First-principles data

Ca2VO3 (space group C2/m) by r2SCAN+U -> shear modulus μ 91 GPa, modulus of elasticity in tension 222 GPa